DFT results

NbBeB (P-6m2) / PBEsol, at 300 K with vibrations / volume at 300 K with vibrations by PBEsol 10.00 Å³ per atom
Yb₂TlGe₂ (P4/mbm, No. 127) / PBEsol, at 300 K with vibrations / volume at 300 K with vibrations by PBEsol 23.16 Å³ per atom
LiCu₂Zn₂Ga (P-3m1, No. 164) / PBEsol, at 300 K with vibrations / volume at 300 K with vibrations by PBEsol 12.90 Å³ per atom
Er₃Sc (Pm-3m, No. 221) / PBEsol, at 300 K with vibrations / volume at 300 K with vibrations by PBEsol 27.62 Å³ per atom